DD-PBE0 on HSE06 geometries gives a Pt(Ga) center in zinc-blende gallium arsenide (charge +1, spin 1, about Cs symmetry, nucleus: As with 4 Ga at 2.45 to 2.46 Å, 6.2 Å from the atom with the most spin, mean of 2 alike, the higher in isotropic coupling's size of 2 such) (remark: the ground state is unsure; sensitive to the k-mesh; the isotropic part lacks core polarization) a ⁷⁵As isotropic hyperfine coupling constant a_iso of 23.4 MHz and a b(⁷⁵As) (anisotropic hf term, A∥ = a + 2b) of 4.68 MHz.